At the r²SCAN ΔSCF level, the (N_O + Ti_Hf) complex in monoclinic hafnia (charge +3, on the O site with 3 Hf at 2.04 to 2.14 Å, atom: Ti with 6 O at 1.91 to 2.51 Å and 1 N at 1.99 Å, part of the defect) (remark: such values missed their lab check, which had only other elements) shows a core-level Ti 2p binding-energy shift (relative to Ti on Hf's site at charge 0) of 0.12 eV, an initial-state part of the Ti 2p shift (relative to Ti on Hf's site at charge 0) of 0.02 eV and a final-state (screening) part of the Ti 2p shift (relative to Ti on Hf's site at charge 0) of 0.10 eV.